[DFT-PBEsol] Be₉MgGa₂ (space group #189) (remark: doubtful: the cell and its end members may not have kept one structure): mixing enthalpy with respect to P6̄m2 Be₃Mg and P6̄m2 Be₃Ga = -48.11 meV per atom